[DFT (r2SCAN)] Mg solute at the Σ13 (431)/[-111] symmetrical tilt grain boundary of bcc Mo, X_Mo substitutional at the GB, distance to GB plane 2.9 Å, one X atom per 1.01 nm² (remark: this method missed its lab check): segregation energy from a substitutional site in bulk Mo (negative if bound) = 0.06 eV
[DFT (r2SCAN)] niobium at the coincidence-lattice interface between the (110) face of Mo and the (001) face of TiN, substitutional solute on the Mo sublattice at 3.2 Å from the interfacial plane, 0.84 nm² per solute, 12:10 supercell matching, rotation 26.2°, in-plane strain in TiN of -1.9% and -4.1% (remark: not checked against measurements; an idealized interface, with no sites tried inside the TiN): segregation energy from a substitutional site in bulk Mo (negative if bound) = 0.01 eV